formula, symmetry, case, method, result
cubic TaPdCu4, F-43m, "Pt(Pd) defect, 1 in every 4 substituted", r2SCAN, lattice constant a 6.745 angstrom; average distance from the dopant site to its 16 nearest neighbors 2.826 angstrom; relative change in volume per atom -0.051 %
cubic CoPt3, Pm-3m, "Ti(Co) defect, 25% Ti doping", PBEsol, lattice constant a 3.850 angstrom; average distance from the dopant site to its 12 nearest neighbors 2.727 angstrom; relative change in volume per atom 1.506 %
rhombohedral PdNiF6, R-3, "Cu(Ni) defect, 1 in every 4 substituted", r2SCAN, lattice constant a 4.903 angstrom; c-axis length 13.52 angstrom; average distance from the dopant site to its 6 nearest neighbors 1.945 angstrom; relative change in volume per atom 0.759 %
tetragonal Pd2CuAl, I4/mmm, "Fe(Pd) defect, 25% Fe doping", PBEsol, lattice constant a 3.951 angstrom; c-axis length 6.699 angstrom; average distance from the dopant site to its 12 nearest neighbors 2.646 angstrom; relative change in volume per atom -2.441 %
beta-Ga2O3, C2/m, "Hf substituting for Ga (6-fold site), 1 in 12", r2SCAN, lattice constant a 12.45 angstrom; b lattice parameter 3.086 angstrom; c-axis length 5.888 angstrom; average distance from the dopant site to its 6 nearest neighbors 2.092 angstrom; relative change in volume per atom 4.574 %
rhombohedral La6SnO12, R-3, -, PBEsol, lattice constant a 10.35 angstrom; c-axis length 9.796 angstrom
LaNi3Cu2, P6/mmm, "Co substituting for Cu, 1 in 12", r2SCAN, lattice constant a 5.044 angstrom; c-axis length 3.933 angstrom; average distance from the dopant site to its 6 nearest neighbors 2.430 angstrom; relative change in volume per atom -0.052 %
cubic Co21B6Sn2, Fm-3m, "Cu(Co) defect (12-fold site), 1 in every 21 substituted", PBEsol, lattice constant a 10.43 angstrom; average distance from the dopant site to its 12 nearest neighbors 2.490 angstrom; relative change in volume per atom 0.138 %
monoclinic Sr2AuCu, P2_1/m, -, r2SCAN, lattice constant a 6.177 angstrom; b lattice parameter 4.512 angstrom; c-axis length 8.803 angstrom; density ρ 6.272 g/cm³; average nearest-neighbour interatomic distance 2.934 angstrom; conventional-cell β 109.8 deg
rhombohedral GST-124, R3m, "Pd(Ge) defect, 1 in every 7 substituted", r2SCAN+rVV10, lattice constant a 4.202 angstrom; c-axis length 42.56 angstrom; average distance from the dopant site to its 3 nearest neighbors 2.786 angstrom; relative change in volume per atom -1.857 %
monoclinic AuGa5Te8, C2, -, r2SCAN, lattice constant a 8.557 angstrom; b lattice parameter 11.95 angstrom; c-axis length 8.554 angstrom
Ba2CaAg2S4, C2/m, -, HSE06, lattice constant a 15.37 angstrom; b lattice parameter 4.107 angstrom; c-axis length 7.522 angstrom; density ρ 4.924 g/cm³; average nearest-neighbour interatomic distance 2.731 angstrom; conventional-cell β 110.6 deg